Simulation summary

rVV10 gives Mg2 Pb3 [R-3m] (+1.2% [0001]/[11-20] shear strain) a density of states within about 0.2 eV of the Fermi energy of 0.506 states/eV per atom.

r2SCAN+D4 predicts that Si2Se3S [P21] has a cell volume per atom of 25.8 Å³ per atom.

DFT (LDA) predicts that B2 Ca1 O6 Si1 [R-3] has a computed bandgap of 5.72 eV.

DFT (r2SCAN) predicts that K2 Pt1 Sb2 [Cmcm] (remark: without LO-TO splitting) has a highest optical phonon frequency at Γ of 211 cm⁻¹.